DFT results

orthorhombic Zn2VN3 [No. 36]
functional: r2SCAN for the defects, against the other code's G0W0 band edges
p-type doping limit above G0W0's valence-band top: 1.17 eV
n-type doping limit below G0W0's conduction-band bottom: -0.51 eV

Ag3NSeO3 [R3c]
functional: r2SCAN for the defects, against the other code's G0W0 band edges
p-type doping limit above G0W0's valence-band top: 2.37 eV
n-type doping limit below G0W0's conduction-band bottom: 1.32 eV

calcium oxide (CaO)
functional: r2SCAN for the defects, against the other code's G0W0 band edges
p-type doping limit above G0W0's valence-band top: 0.57 eV
n-type doping limit below G0W0's conduction-band bottom: 0.20 eV

orthorhombic lithium metasilicate (Li2SiO3) [No. 36]
functional: r2SCAN for the defects, against the other code's G0W0 band edges
p-type doping limit above G0W0's valence-band top: 2.35 eV
n-type doping limit below G0W0's conduction-band bottom: 1.44 eV

tetragonal Ba2AgScO4 [No. 123]
functional: r2SCAN for the defects, against the other code's G0W0 band edges
p-type doping limit above G0W0's valence-band top: 0.88 eV
n-type doping limit below G0W0's conduction-band bottom: 0.84 eV

scheelite-type calcium molybdate
functional: r2SCAN for the defects, against the other code's G0W0 band edges
p-type doping limit above G0W0's valence-band top: 1.64 eV
n-type doping limit below G0W0's conduction-band bottom: 0.07 eV

rhombohedral Ba6SrZr(BO3)6 [No. 148]
functional: r2SCAN for the defects, against the other code's G0W0 band edges
p-type doping limit above G0W0's valence-band top: 2.14 eV
n-type doping limit below G0W0's conduction-band bottom: 1.75 eV

orthorhombic arsenic pentoxide
functional: r2SCAN for the defects, against the other code's G0W0 band edges
p-type doping limit above G0W0's valence-band top: 2.00 eV
n-type doping limit below G0W0's conduction-band bottom: -0.83 eV

cubic cadmium peroxide
functional: r2SCAN for the defects, against the other code's G0W0 band edges
p-type doping limit above G0W0's valence-band top: -0.32 eV
n-type doping limit below G0W0's conduction-band bottom: 1.17 eV

orthorhombic ZnMoTeO6 [No. 18]
functional: r2SCAN+rVV10 for the defects, against the other code's G0W0 band edges
p-type doping limit above G0W0's valence-band top: 1.79 eV
n-type doping limit below G0W0's conduction-band bottom: 0.94 eV

orthorhombic calcium orthostannate (Ca2SnO4) [No. 55]
functional: r2SCAN for the defects, against the other code's G0W0 band edges
p-type doping limit above G0W0's valence-band top: 1.85 eV
n-type doping limit below G0W0's conduction-band bottom: 0.24 eV

orthorhombic strontium plumbate
functional: r2SCAN for the defects, against the other code's G0W0 band edges
p-type doping limit above G0W0's valence-band top: 1.22 eV
n-type doping limit below G0W0's conduction-band bottom: -1.19 eV

orthorhombic CsNaTiO3 [No. 63]
functional: r2SCAN for the defects, against the other code's G0W0 band edges
p-type doping limit above G0W0's valence-band top: 1.41 eV
n-type doping limit below G0W0's conduction-band bottom: 0.55 eV

CaSnO3 [R-3]
functional: r2SCAN for the defects, against the other code's G0W0 band edges
p-type doping limit above G0W0's valence-band top: 2.33 eV
n-type doping limit below G0W0's conduction-band bottom: 0.20 eV

tetragonal Ba4Zr3O10 [No. 139]
functional: r2SCAN for the defects, against the other code's G0W0 band edges
p-type doping limit above G0W0's valence-band top: 1.34 eV
n-type doping limit below G0W0's conduction-band bottom: -0.21 eV

monoclinic Mg2Te3O8 [No. 15]
functional: r2SCAN for the defects, against the other code's G0W0 band edges
p-type doping limit above G0W0's valence-band top: 1.79 eV
n-type doping limit below G0W0's conduction-band bottom: 1.40 eV